Task: estimate the r2SCAN result for Hf substituting for Pt in CoPt3 (Pm-3m) (1 in 24) (remark: doubtful).
Answer: total spin magnetic moment of the cell 22.41 Bohr magnetons

Task: estimate the r²SCAN+D3(BJ)-ATM result for a Ta_Mo center in Mo₂Nb₂O₁₁ (R-3m) (1/4 substitution).
Answer: total spin magnetic moment of the cell 1 Bohr magnetons and largest local spin magnetic moment μ_spin 0.455 Bohr magnetons